First-principles data

TiSi2 in Cmcm, dissolved Pt, rich limits set by the pure elements or spontaneous vacancies, ignoring other compounds by optB86b-vdW on r2SCAN geometries (remark: not checked against measurements) -> equilibrium activation energy for diffusion by the interstitial mechanism, relative to its most stable site (Ti-rich limit) 5.61 eV, equilibrium activation energy for diffusion by the interstitial mechanism, relative to its most stable site (Si-rich limit) 4.76 eV
RhCl(PF3)2 adsorbed on NH-precovered Rh(211) with 7.9 NH per nm², 1.78 nm² cell by rev-vdW-DF2 (remark: an adsorbed state may be short-lived; it may split as it lands) -> shortest rhodium-rhodium bond from adsorbate to surface 2.76 Å, d(Rh–Cl) in the adsorbate 2.48 Å, d(Rh–P) in the adsorbate 2.20 Å, longest F–P bond in the adsorbed species 1.60 Å
MgF2(110), ligand transfer F* + HBr → Br* + HF, which hands Br to a top Mg atom (originally bonded to 5 F), 1.58 nm² cell by ωB97M-V//r2SCAN+rVV10 (remark: r2SCAN+rVV10 missed its lab check on barriers; no saddle was found; the ligand ends on another atom) -> intrinsic activation energy (relative to the adsorbed reactant) 1.06 eV
(-111)-oriented monoclinic HfO2 after surface hydroxylation (2.3 × 10¹⁴ terminal and 2.3 × 10¹⁴ bridging OH groups/cm²), Si atom (in Br3Si; bonded to 3 Br, and to 2 O of the surface) of reacted SiBr4 (split into Br3Si (on Hf and O) and Br (on Hf)), coverage 0.76 per nm² by r2SCAN on r2SCAN+rVV10 geometries (remark: other products may be lower) -> ground-state QTAIM charge of Si 2.82 e, net Bader charge of the core-ionized silicon atom, core-hole charge included 2.10 e, Bader electrons gained by the adsorbate upon core-hole creation (overestimates the charge transfer) 0.42
amorphous InGaZnO4 capped with amorphous HfO2, Hf atom (bonded to 6 O at 1.98 to 2.34 Å; 2.3 Å from the defect's centre; 0.8 Å into the amorphous HfO2 from the interface) at an O vacancy (charge 0; 1.9 Å into the amorphous HfO2 from the interface) in a stack by HSE06 ΔSCF (remark: atoms' shifts narrowly missed their lab check; one small model of the interface; includes a wider rearrangement of the stack; atoms move off their sites; the carrier is trapped on other atoms nearby; the frozen core made Hf's shifts 21% too large in test molecules) -> XPS binding-energy shift of Hf 4f from the same atom's defect-free value -0.23 eV
W substituting for Al at the Σ5 (210)[001] symmetric tilt grain boundary in CsCl-type RuAl, one solute atom per 1.19 nm² by PBEsol (remark: not checked against measurements) -> solute binding energy at the most stable site relative to a substitutional site in bulk RuAl, negative if bound 0.07 eV
Cl-transfer step SiClOC(CH3)(CHC(CH3)(O))* → SiOC(CH3)(CHC(CH3)(O))* + Cl* on the Sc/Si-terminated ScSi(010) surface (axes c < a < b) by harmonic transition-state theory on RPBE//rev-vdW-DF2 -> lg(k_fwd/s⁻¹) at 200 °C 13.0, lg(k_fwd/s⁻¹) at 300 °C 13.1, lg(k_fwd/s⁻¹) at 400 °C 13.1, log10 of the reverse reaction rate per site in s⁻¹ at unit coverages and 300 °C 4.0
interstitial H near the interface of orthorhombic Hf0.5Zr0.5O2(100) on amorphous Al2O3, 3.5 Å into the amorphous Al2O3 from interface 1, bonded to 1 O at charge +1, bonded to 2 Al at charge -1 by HSE06 (remark: one site in one model) -> net magnetic moment (spin only) in charge state -1 0.00 μ_B, d(H–Al), shortest bond of the H atom, q = -1 1.698 Å, IAO partial charge on H (charge state -1) -0.27 e
single interstitial Pd atom in a-Ru37Ta37N26, relaxed from the largest voids, mean over sites by r²SCAN (remark: this method missed its lab check; a learned potential made the glass; single hops understate the barrier to diffusion) -> lowest single-hop migration barrier 1.68 eV, solution energy at the easiest hop's saddle against bulk Pd 2.54 eV
Si DB backed by three Si atoms near the Si(001)/SiO2 interface, interface model 3, 0.8 Å into the Si from interface 2, total charge 0, reaction: Si• + H2O → Si-OH + H by r²SCAN (remark: one path at one site in one model; the bonds that change differ from those named; the released atom ends up bonded, not free; an end point may not be fully relaxed; the path dips below its end; the reactants have a lower arrangement; the products have a lower arrangement; not checked against measurements) -> reaction energy (negative = exothermic) 0.04 eV
2H-MoTe2:O (P63/mmc, [O] = 2.6×10²⁰ cm⁻³, 1% of Te sites), bulk layered crystal, periodic array of neutral dopants, at the undoped r2SCAN+rVV10 lattice, no spin-orbit coupling by TASK on r2SCAN+rVV10 geometries (remark: not checked against measurements) -> impurity scattering potential for electrons (rms matrix element times cell volume) at q = 0.71 Å⁻¹ and 0.00 eV from the conduction band edge 39 eV Å³
α-cristobalite SiO2(101) surface with 4.9 single silanol groups per nm², band of the Hf-O stretch of OH bonded to Hf (mixed with the Hf-O stretch of O bonded to Hf and Ti; Hf-O stretch of OH bonded to Hf and Ti; one mode per cell) at the reacting site after the step Hf-O-H* + TiCl4 → Hf-O-TiCl3* + HCl (earlier: HfCl4 binds at O-H and loses Cl as HCl, then H2O replaces the grafted group's Cl with OH, releasing HCl (three times)), 1.6 nm² cell by r2SCAN+rVV10 (remark: such values missed their lab check in r2SCAN+rVV10; the product may have lower forms; less sure, as it couples to atoms that were held) -> harmonic vibrational frequency 634 cm^-1, harmonic frequency of the deuterated isotopologue (D replacing H) 621 cm^-1
elementary step AlI2* → AlI* + I* on the Al/Cu-terminated θ-CuAl2(101) surface by optB88-vdW//rev-vdW-DF2 (remark: this method puts whole depositions too far uphill) -> reaction energy with each species adsorbed separately -0.15 eV
vacancy on the C site near the SiO2-on-4H-SiC(11-20) interface, 0.7 Å into the 4H-SiC from interface 1, at a site bonded to 4 Si by HSE06 (remark: one site in one model; the defect moves or rebonds away from this site; includes a wider rearrangement of the stack; this method missed its lab check) -> effective U for charge state 0 1.48 eV, effective U for charge state -1 0.08 eV
monolayer WSe2, one impact of a neutral 50 eV Ar atom, incident along the normal, aimed at a point 0.1 Å from the middle of the widest gap between the top atoms, on a line that passes 1.81 Å from Se at the top and 1.94 Å from Se at the top, slab at 0 K, depths below the host's highest atom, negative above it by r2SCAN molecular dynamics (remark: one trajectory, not a mean) -> E_kin of the projectile at 0.8 fs 50.02 eV, E_kin of the projectile at 5 fs 49.90 eV, E_kin of the projectile at 9.2 fs 49.08 eV, E_kin of the projectile at 13.5 fs 45.92 eV, E_kin of the projectile at 18 fs 38.37 eV, E_kin of the projectile at 19.9 fs 34.41 eV
polar o-Hf0.5Zr0.5O2 co-doped on the cation sublattice with Sc (12.5%) and W (6.25%), stress-free, one quasi-random Hf13Zr13Sc4W2O64 cell, uniform polarization reversal through the tetragonal structure by r2SCAN+rVV10 (remark: this method missed its lab check; the tetragonal structure is distorted; real films switch at far lower fields) -> intrinsic coercive field for forward switching, from the steepest slope of the energy path 13.3 MV/cm, intrinsic Ec from the steepest slope of the path (backward) 10.2 MV/cm
otherwise hydrogen-terminated Ge(001) 2x1 surface, reaction CH3* + H* → CH4(g) (recombinative desorption) at the two atoms of one dimer (Ge-CH3 and Sn-H), 2.56 nm² cell by HSE06-D3(BJ)//r2SCAN+rVV10 with a ωB97M-V cluster correction (remark: not checked against measurements; the surface rearranged as it relaxed) -> E_rxn to fully separated products 0.82 eV, energy change of reaction up to the adsorbed products 0.59 eV, desorption energy of the gaseous product 0.23 eV
cubic Mo in Im-3m, random substitution of molybdenum by copper, 12.0 per 100 lattice sites by PBEsol -> root-mean-square displacement of atoms from their ideal lattice positions 0.06 Å, largest principal strain against the perfect crystal at equal volume, in any cell, uncertain by up to 2 points 0.4 %
(0001) face of beta-Si3N4 carrying 6.0 NH2 sites and 6.0 NH sites per nm², band of the antisymmetric Si-N stretch of NH2 bonded to two Si (one mode per cell) at the reacting site before the step N-MoF5* + NH3 → N-MoF4(NH2)* + HF (earlier: MoF6 binds at N-H and loses F as HF; one surface proton had also moved), 1.5 nm² cell by PBEsol (remark: not checked against measurements; less sure, as it couples to atoms that were held) -> surface-normal component of the infrared intensity per cell 1.7 km/mol
a single Mo adatom at a close-packed step of V(110) by RPBE (remark: the same calculation in r2SCAN+rVV10 missed its lab check on metal adatoms; the adatom is metastable, as it's lower once it enters or rearranges the surface; the program warned about an electronic state) -> atomic adsorption energy at the ascending step edge, relative to the free atom (negative if bound) -5.420 eV
diamond-cubic Ge in Fd-3m, interstitial Ti, at the measured lattice, charge +1, spin 3/2, about Td symmetry, nucleus: Ti with 10 Ge at 2.57 to 2.88 Å, part of the defect and with the most spin by HSE06 (remark: transition-metal guests' couplings missed their lab check; the orbital term is left out, and may be large) -> ⁴⁷Ti anisotropic hyperfine coupling b (A∥ = a + 2b) 0.00 MHz
zincblende GaAs in F-43m, Sb on the Ga site, net spin 0 μB at charge +2 and 1 μB at charge +1 by r²SCAN (remark: this method missed its lab check) -> (+1/+2) double donor level above the valence band 0.49 eV, (+1/+2) double donor level below the conduction band 0.47 eV
bare Au(111), ordered monolayer of the carboxylic acid C13H10O2 (R-COOH → RCOO* + ½ H2, R = biphenyl-4-yl), 3.92 molecules per nm², 2 per cell by optB88-vdW on rev-vdW-DF2 geometries (remark: this kind of calculation missed its lab check; such changes were mostly too negative; noisy by about 0.05 eV; without the herringbone reconstruction) -> ΔΦ -1.09 eV
S substituting for Ru at the coincidence interface of RuAl(110) with O-terminated α-quartz SiO2(0001), one solute atom per 1.26 nm², matched at 10:6 surface cells, rotated by 0°, SiO2 strained by 1.1% and -1% by PBEsol (remark: not checked against measurements; an idealized interface, with no sites tried inside the SiO2; the partner has distorted; the interface was relaxed in a higher electronic state) -> solute binding energy at the most stable site relative to a substitutional site in bulk RuAl, negative if bound -3.62 eV